First-principles data

1. monoclinic (P21/c) Hf0.25Zr0.75O2 with La on 12.5% of the cation sites and compensating vacancies on 3.12% of the O sites, stress-free, one quasi-random Zr21Hf7La4O62 cell: r2SCAN+rVV10 monoclinic angle 98.3 degrees, volume per cation site 36.19 Å³